First-principles data

According to r²SCAN, YbCdPb (P-62m) has an average net Bader charge per Yb atom of 1.33 e, an average net Bader charge per Cd atom of -0.15 e and an average net Bader charge per Pb atom of -1.18 e.

According to r²SCAN+rVV10, Sr2PdBi3 (Pmm2) has an average net Bader charge per Sr atom of 1.42 e, an average net Bader charge per Pd atom of -0.80 e and an average net Bader charge per Bi atom of -0.68 e.

At the r²SCAN level, LaMg16Al12 (I-43m) shows an average net Bader charge per La atom of 0.98 e, an average net Bader charge per Mg atom of 1.36 e and an average net Bader charge per Al atom of -1.89 e.

At the r²SCAN level, Fe3GaC (R-3m) shows an average net Bader charge per Fe atom of 0.50 e, an average net Bader charge per Ga atom of -0.04 e and an average net Bader charge per C atom of -1.45 e.

According to r²SCAN, LaMg15 (P-6m2) has an average net Bader charge per La atom of -1.89 e and an average net Bader charge per Mg atom of 0.13 e.

At the r²SCAN+rVV10 level, Ba2CuHfS5 (Cmc21) shows an average net Bader charge per Ba atom of 1.47 e, an average net Bader charge per Cu atom of 0.60 e, an average net Bader charge per Hf atom of 2.26 e and an average net Bader charge per S atom of -1.16 e.

At the r²SCAN level, Ti3ZnC2 MAX phase shows an average net Bader charge per Ti atom of 1.60 e, an average net Bader charge per Zn atom of -0.87 e and an average net Bader charge per C atom of -1.96 e.

At the r²SCAN+rVV10 level, C2H5Li2NO6S (Pna21) shows an average net Bader charge per Li atom of 0.91 e, an average net Bader charge per C atom of 1.03 e, an average net Bader charge per O atom of -1.42 e, an average net Bader charge per N atom of -1.14 e, an average net Bader charge per H atom of 0.34 e and an average net Bader charge per S atom of 4.09 e.

According to r²SCAN, double perovskite Sr2SmSbO6 has an average net Bader charge per Sr atom of 1.62 e, an average net Bader charge per Sm atom of 2.17 e, an average net Bader charge per Sb atom of 3.04 e and an average net Bader charge per O atom of -1.41 e.

At the r²SCAN+U level, AcCuIrO5 (P-1) shows an average net Bader charge per Cu atom of 1.12 e, an average net Bader charge per Ac atom of 2.36 e, an average net Bader charge per Ir atom of 2.04 e and an average net Bader charge per O atom of -1.10 e.

At the r²SCAN level, Mo2IrPt (Pmmm) shows an average net Bader charge per Mo atom of 0.84 e, an average net Bader charge per Ir atom of -0.81 e and an average net Bader charge per Pt atom of -0.87 e.

At the r²SCAN level, Ti5P2 (C2/c) shows an average net Bader charge per Ti atom of 0.89 e and an average net Bader charge per P atom of -2.22 e.

At the r²SCAN+U level, Ba2NiRuO6 (P63/mmc) shows an average net Bader charge per Ba atom of 1.61 e, an average net Bader charge per Ni atom of 1.43 e, an average net Bader charge per Ru atom of 2.04 e and an average net Bader charge per O atom of -1.11 e.

According to r²SCAN, Ni2Pt8Zn (C2/m) has an average net Bader charge per Ni atom of 0.52 e, an average net Bader charge per Pt atom of -0.23 e and an average net Bader charge per Zn atom of 0.78 e.

According to r²SCAN, Y3Pt4Ga4 (Immm) has an average net Bader charge per Y atom of 1.79 e, an average net Bader charge per Pt atom of -1.65 e and an average net Bader charge per Ga atom of 0.30 e.

At the r²SCAN+rVV10 level, La4MnSe7 (Cm) shows an average net Bader charge per La atom of 1.84 e, an average net Bader charge per Mn atom of 1.21 e and an average net Bader charge per Se atom of -1.22 e.

At the r²SCAN level, Sc4PdGa2Al (R-3m) shows an average net Bader charge per Sc atom of 1.45 e, an average net Bader charge per Pd atom of -1.80 e, an average net Bader charge per Ga atom of -1.41 e and an average net Bader charge per Al atom of -1.17 e.

At the r²SCAN level, Sr2GdRuO6 (P21/c) shows an average net Bader charge per Sr atom of 1.62 e, an average net Bader charge per Gd atom of 2.09 e, an average net Bader charge per Ru atom of 2.15 e and an average net Bader charge per O atom of -1.25 e.

At the r²SCAN+rVV10 level, GeOF2 (C2/m) shows an average net Bader charge per Ge atom of 2.62 e, an average net Bader charge per O atom of -1.20 e and an average net Bader charge per F atom of -0.71 e.

At the r²SCAN level, MgNi6Al5 (Immm) shows an average net Bader charge per Mg atom of 1.59 e, an average net Bader charge per Ni atom of -1.76 e and an average net Bader charge per Al atom of 1.79 e.

According to r²SCAN, YScMg6 (P4/mmm) has an average net Bader charge per Y atom of 0.95 e, an average net Bader charge per Sc atom of 0.86 e and an average net Bader charge per Mg atom of -0.30 e.

According to r²SCAN, La3VN5 (I4/mcm) has an average net Bader charge per La atom of 1.91 e, an average net Bader charge per V atom of 1.87 e and an average net Bader charge per N atom of -1.52 e.

At the r²SCAN+rVV10 level, Tl4CeY3Se8 (R-3m) shows an average net Bader charge per Tl atom of 0.57 e, an average net Bader charge per Ce atom of 1.78 e, an average net Bader charge per Y atom of 1.95 e and an average net Bader charge per Se atom of -1.24 e.

According to r²SCAN, IrZn15 (P-6m2) has an average net Bader charge per Ir atom of -1.10 e and an average net Bader charge per Zn atom of 0.07 e.

According to r²SCAN, Li4CaIn8 (I4/mmm) has an average net Bader charge per Li atom of 0.85 e, an average net Bader charge per Ca atom of 1.37 e and an average net Bader charge per In atom of -0.59 e.

According to r²SCAN, BaNi12P6 (R-3m) has an average net Bader charge per Ba atom of 1.30 e, an average net Bader charge per Ni atom of 0.14 e and an average net Bader charge per P atom of -0.50 e.

According to r²SCAN, HgZr(AsO4)2 (C2/m) has an average net Bader charge per Hg atom of 1.15 e, an average net Bader charge per Zr atom of 2.79 e, an average net Bader charge per As atom of 2.89 e and an average net Bader charge per O atom of -1.22 e.

According to r²SCAN+rVV10, PuSb (P4/mmm) has an average net Bader charge per Pu atom of 1.17 e and an average net Bader charge per Sb atom of -1.17 e.

At the r²SCAN level, SrNi2Ga2 (I4/mmm) shows an average net Bader charge per Sr atom of 1.38 e, an average net Bader charge per Ni atom of -0.46 e and an average net Bader charge per Ga atom of -0.23 e.

At the r²SCAN level, Mg2Ag8Zn (Imm2) shows an average net Bader charge per Mg atom of 1.55 e, an average net Bader charge per Ag atom of -0.43 e and an average net Bader charge per Zn atom of 0.31 e.

At the r²SCAN+rVV10 level, C18H13ClN2O2 (P-1) shows an average net Bader charge per C atom of 0.18 e, an average net Bader charge per H atom of 0.21 e, an average net Bader charge per O atom of -1.21 e, an average net Bader charge per N atom of -1.34 e and an average net Bader charge per Cl atom of -0.76 e.

At the r²SCAN level, Ta4Ga2C (Pbam) shows an average net Bader charge per Ta atom of 0.87 e, an average net Bader charge per Ga atom of -0.70 e and an average net Bader charge per C atom of -2.06 e.